With DFT-r2SCAN, we obtain for a neutral Zr vacancy in Ti3ZrO8 (Pmm2) (48-atom cell, from the pure elements) a formation energy of 14.52 eV. Calculations on SbI$_3$Cl$_2$F$_6$ (P$\bar{1}$) with DFT (LDA) yield a volume of 20.5 Å³/atom. With RPBE, we obtain for the ordered Cd$_{0.5}$Hg$_{0.5}$Se$_{0.5}$Te$_{0.5}$(11$\bar{2}$0) surface (R3m) (d$_{slab}$ = 8.9 Å) (remark: doubtful: it includes the strain energy of another functional's geometry) a surface energy of 0.09 J/m2. Calculations on CsPbBr$_2$Cl (P4/mmm) with DFT-PBEsol (remark: doubtful) yield a mean electronic relative permittivity of 4.099 and a long-wavelength refractive index (mean over directions) of 2.025. Calculations on ScVGe$_2$Si$_2$ (Amm2) with MACE-MPA-0 (machine-learned potential) yield a shear modulus (Hill average) of 72.54 GPa and a Young's modulus (Hill average) of 175.4 GPa. Calculations on the point defect $\mathrm{Pb_{W}}$ in TaWMoN$_3$ (R3) (1-in-4 doping, with +0.75% equibiaxial strain parallel to (0001)) with PET-OMat-S (machine-learned potential) yield a substitution energy of 4.31 eV. With DFT-PBEsol, we obtain for the point defect $\mathrm{Fe_{Ir}}$ in fcc Ir (Fm$\bar{3}$m) (on 1 of 27 sublattice sites) a lattice constant a of 3.824 Å, a mean distance from the doped site to its 12 nearest neighbours of 2.682 Å and a change in volume per atom of -0.742 %. With DFT-PBEsol, we obtain for the Cu$_2$GeSe$_4$(101) surface (I$\bar{4}$2m) (d$_{slab}$ = 4.8 Å) a work function of 5.65 eV.